Calculated properties

Formula, System, Theory, Upward displacement of the Mg atom at 4.75 fs [Å], Upward displacement of the Mg atom at 9.74 fs [Å], Upward displacement of the Mg atom at 14.03 fs [Å], Upward displacement of the Mg atom at 19.34 fs [Å], Upward displacement of the Mg atom at 24.07 fs [Å], Upward displacement of the Mg atom at 30.46 fs [Å]
"fluorinated MgO(111), with 13.1 bridging F per nm²", "recoil ejection of Mg from the surface, Mg kicked along the outward surface normal with 16.58 eV, bonded by 3 Mg-O and 3 Mg-F bonds, 0.96 Å beneath the topmost atom, 0.91 nm² supercell, T = 0 K, single trajectory", r2SCAN molecular dynamics, 0.54, 1.08, 1.53, 2.06, 2.51, 3.04